Calculated properties

r2SCAN predicts that Fe$_2$Rh [No. 164] has a net moment of 2.36 μB per atom. r2SCAN predicts that Fe7Al8 [Cmmm] has a net moment of 0.09 μB per atom. r²SCAN+rVV10 predicts that LaGeNbSe$_5$ [No. 129] has a net moment of 0.00 μB per atom. PBEsol gives La$_9$Co$_2$Bi$_9$ [No. 139] a net moment of 0.12 μB per atom. r2SCAN predicts that Zr$_4$PtB$_6$ [No. 187] has a net moment of 0.00 μB per atom. r2SCAN gives FeCo$_2$Ni [No. 225] a net moment of 1.78 μB per atom. PBEsol gives MgZrV$_2$Ge$_2$ [No. 107] a net moment of 0.00 μB per atom. r2SCAN gives Mn$_3$NiH [No. 115] a net moment of 0.00 μB per atom. r²SCAN+U gives Li$_2$MnVO$_4$F [No. 62] a net moment of 0.00 μB per atom. r2SCAN gives CdMn2S3 [Cc] a net moment of 0.00 μB per atom. r2SCAN gives Sr$_3$La$_2$As$_4$ [No. 12] a net moment of 0.00 μB per atom. r²SCAN+rVV10 gives CsCuPo3Se [P212121] a net moment of 0.00 μB per atom. r²SCAN+U gives Ni$_3$Fe$_2$SnO$_8$ [No. 10] a net moment of 0.00 μB per atom. r2SCAN gives LiBiCu$_2$Fe$_4$O$_{12}$ [No. 71] a net moment of 0.70 μB per atom. r²SCAN+rVV10 predicts that Y2Cu3As4 [Cmcm] has a net moment of 0.00 μB per atom. r²SCAN+U predicts that Sr$_3$VO$_5$ [No. 1] has a net moment of 0.00 μB per atom. r2SCAN predicts that BaFe$_4$O$_7$ [No. 59] has a net moment of 0.00 μB per atom. r2SCAN gives Ti$_2$Ru$_2$Si [No. 164] a net moment of 0.00 μB per atom. r2SCAN gives La$_3$ZrN$_4$ [No. 13] a net moment of 0.00 μB per atom. r2SCAN gives YIn$_2$N$_3$ [No. 156] (remark: the magnetic order is undecided) a net moment of 0.01 μB per atom. r2SCAN gives B3C10N3 [Cm] a net moment of 0.00 μB per atom. r2SCAN predicts that Mo$_2$C [No. 58] has a net moment of 0.00 μB per atom. r2SCAN predicts that Fe2CoNi5Al4 [P-3m1] has a net moment of 0.00 μB per atom. r2SCAN predicts that Y$_2$Sc$_3$Ni$_3$ [No. 57] (remark: the magnetic order is undecided) has a net moment of 0.12 μB per atom.